DFT results

Within PBE+D3(BJ), the orthorhombic Hg2SeTe (110) surface in Pmc2_1 (film 7.8 angstroms in thickness) is found to have a specific surface energy of 0.23 J/m2.
The (11-20) surface of NbSiC2 in R3m (8.0 Å film) was studied in AM05 (remark: doubtful: it includes the strain energy of another functional's geometry), where its specific surface energy equals 1.94 J/m2.
Within MACE-MPA-0 (machine-learned potential), the trigonal AlGaAsSb (11-20) surface in P3m1 (film 8.3 angstroms in thickness) is found to have a specific surface energy of 0.43 J/m2.
Within DFT-PBEsol, the (001) surface of cubic Si2C (disilicon carbide) in Fd-3m (film 6.1 angstroms in thickness) is found to have a specific surface energy of 0.92 J/m2.
The (11-20) surface of InGa2PAs2 in P3m1 (10.3 Å film) was studied in PET-OMat-S (machine-learned potential), where its specific surface energy equals 0.47 J/m2.
The (010) surface of ZnSnAsP in Cc (8.1 Å film) was studied in DFT (r2SCAN), where its specific surface energy equals 0.72 J/m2.
Within r2SCAN+D3(BJ), the rhombohedral Cd4MgSe5 (11-20) surface in R3m (film 8.7 angstroms in thickness) (remark: doubtful: it includes the strain energy of another functional's geometry) is found to have a specific surface energy of 0.49 J/m2.
Within DFT-PBE, the (110) surface of NbN in I41md (4.1 Å film) is found to have a specific surface energy of 2.59 J/m2.
Within r2SCAN+D3(BJ), the tetragonal AlInP2 (100) surface in P-4m2 (film 18.0 angstroms in thickness) (remark: doubtful: it includes the strain energy of another functional's geometry) is found to have a specific surface energy of 0.99 J/m2.
Within DFT (LDA), the (110) surface of SrCaPBr in P4/mmm (12.3 Å film) (remark: doubtful: it includes the strain energy of another functional's geometry) is found to have a specific surface energy of 0.41 J/m2.
The (110) surface of cubic MgO (magnesium oxide) in F-43m (film 6.4 angstroms in thickness) was studied in r2SCAN+rVV10 (remark: doubtful: it includes the strain energy of another functional's geometry), where its specific surface energy equals 1.70 J/m2. In the lab, MgO (Fm-3m) shows a mean surface energy of 1 J/m² (298 K, in vacuum or inert gas).
The (010) surface of InAlBi2 in Amm2 (6.0 Å film) was studied in DFT-PBEsol, where its specific surface energy equals 0.30 J/m2.
the tetragonal RuWO4 (100) surface in P-42_1m (film 7.1 angstroms in thickness) was studied in DFT-PBE (remark: doubtful: it includes the strain energy of another functional's geometry), where its specific surface energy equals 1.24 J/m2.
the orthorhombic Ga2PSb (100) surface in Pmn2_1 (film 6.2 angstroms in thickness) was studied in MACE-MPA-0+D3(BJ) (machine-learned potential), where its specific surface energy equals 0.64 J/m2.
The (110) surface of cubic HfSiO4 (hafnium silicate) in F-43m (film 8.7 angstroms in thickness) was studied in DFT-PBEsol, where its specific surface energy equals 1.60 J/m2.
Within PET-MAD-S 1.6 (machine-learned potential), the cubic barium fluoride (111) surface in Fm-3m (film 14.4 angstroms in thickness) is found to have a specific surface energy of 0.37 J/m2. As measured, it has a surface energy of 0.28 J/m² (single crystal, (111) face, low temperature, cleavage).
Within PET-OMat-S (machine-learned potential), the orthorhombic CoFe3 (100) surface in Pmma (film 5.9 angstroms in thickness) is found to have a specific surface energy of 2.47 J/m2.
The (100) surface of SnGeO4 in P-421m (4.6 Å film) was studied in CHGNet 0.3.0 (machine-learned potential), where its specific surface energy equals 0.69 J/m2.
Within PET-OMat-S (machine-learned potential), the orthorhombic TaTiSi4 (110) surface in F222 (film 6.2 angstroms in thickness) is found to have a specific surface energy of 2.32 J/m2.
Within PET-OMat-S (machine-learned potential), the trigonal Al3AuCo (11-20) surface in P3m1 (film 6.1 angstroms in thickness) is found to have a specific surface energy of 1.32 J/m2.
the monoclinic PdCoSi2 (100) surface in P2_1 (film 13.8 angstroms in thickness) was studied in DFT-PBE (remark: doubtful: it includes the strain energy of another functional's geometry), where its specific surface energy equals 0.77 J/m2.
the monoclinic BiSb3SeTe5 (010) surface in Cm (film 8.5 angstroms in thickness) was studied in r2SCAN+D3(BJ) (remark: doubtful: it includes the strain energy of another functional's geometry), where its specific surface energy equals 0.37 J/m2.
Within revPBE, the cubic lutetium dihydride (111) surface (film 8.7 angstroms in thickness) (remark: doubtful: it includes the strain energy of another functional's geometry) is found to have a specific surface energy of 0.73 J/m2.
Within DFT-PBEsol, the trigonal AlInN2 (11-20) surface in P3m1 (film 8.3 angstroms in thickness) is found to have a specific surface energy of 1.53 J/m2.
Within DFT (r2SCAN), the (110) surface of B2 CoFe in Pm-3m (12.1 Å film) (remark: doubtful: it includes the strain energy of another functional's geometry) is found to have a specific surface energy of 2.64 J/m2.
Within DFT-PBE, the orthorhombic NiCoGe2 (010) surface in Pmn2_1 (film 15.8 angstroms in thickness) (remark: doubtful: it includes the strain energy of another functional's geometry) is found to have a specific surface energy of 2.07 J/m2.
The (101) surface of Bi2O2Te in I4/mmm (11.4 Å film) was studied in PBEsol+D3(BJ) (remark: doubtful: it includes the strain energy of another functional's geometry), where its specific surface energy equals 1.11 J/m2.
Within DFT (LDA), the MnP-type platinum silicide (010) surface (film 3.6 angstroms in thickness) (remark: doubtful: it includes the strain energy of another functional's geometry) is found to have a specific surface energy of 1.62 J/m2.
The (111) surface of Ni (nickel) (film 10.0 angstroms in thickness) was studied in EAM (force field), where its specific surface energy equals 1.63 J/m2. When Ni (Fm-3m) is measured, the mean surface energy is 1.73 J/m².
Within SCAN, the (0001) surface of Li3Bi in P63/mmc (8.5 Å film) (remark: doubtful: it includes the strain energy of another functional's geometry) is found to have a specific surface energy of 0.37 J/m2.
Within MS2, the (100) surface of alpha-cristobalite SiO2 in P41212 (10.1 Å film) (remark: doubtful: it includes the strain energy of another functional's geometry) is found to have a specific surface energy of 2.18 J/m2. Experiment gives SiO2 (phase not stated) a mean surface energy of 0.3 J/m².
Within PW91, the orthorhombic MoTi (100) surface in Cmmm (film 11.1 angstroms in thickness) (remark: doubtful: it includes the strain energy of another functional's geometry) is found to have a specific surface energy of 2.43 J/m2.